Computed values

## LaTiO (lanthanum titanium oxide) (P4/nmm, no. 129)
hybrid DFT (HSE06) results
remark: without LO-TO splitting
highest zone-center phonon frequency: 388 cm⁻¹

## CaZnF5 (calcium zinc fluoride) (C2/c, no. 15), lattice fixed to that of SrZnF5
DFT (r2SCAN) results
density of states within about 0.4 eV of the Fermi level: 0.781 states/eV per atom

## BaCd2AgSi (barium cadmium silver silicide) (I4mm, no. 107)
DFT (r2SCAN) results
density: 6.672 g/cm³
mean distance to the nearest neighbour: 2.841 Å
lattice constant a: 4.588 Å
lattice constant c: 11.78 Å
mean distance from the Cd site to its 4 nearest neighbours: 2.828 Å

## Ca2CoPtN (calcium cobalt platinum nitride) (P4/mmm, no. 123)
hybrid DFT (HSE06) results
bulk modulus: 93 GPa

## Tl2ZnGeS4 (I-42m)
DFT (r2SCAN) results
hole mass (harmonic mean over directions): 0.787 m_e

## intermetallic MoWNi8 (P4/m, no. 83)
LDA (VWN) results
density of states within about 0.4 eV of the Fermi level: 1.020 states/eV per atom

## Ni5AuSn6 (R-3), at 12 GPa
r2SCAN+rVV10+SOC results
density of states within about 0.4 eV of the Fermi level: 0.403 states/eV per atom

## Rb2BaSn2Te4 (rubidium barium tin telluride) (C2/m, no. 12)
DFT (r2SCAN) results
remark: without LO-TO splitting
highest zone-center phonon frequency: 160 cm⁻¹

## intermetallic MoPd4 (I4/m, no. 87)
SCAN results
density of states within about 0.2 eV of the Fermi level: 0.787 states/eV per atom

## Li3YAs2 (P-3m1)
DFT (PBEsol) results
remark: without LO-TO splitting
highest zone-center phonon frequency: 453 cm⁻¹

## CsNO2 (Cm, no. 8)
DFT-LDA results
formation energy: -1.32 eV per atom
measured: CsNO2 (Pm-3m): formation enthalpy = -369.45 kJ/mol (298.15 K)

## Sr2PdO4 (strontium palladium oxide) (Cmmm, no. 65)
SCAN+rVV10 results
remark: doubtful
hole mass (harmonic mean over directions): 1.599 m_e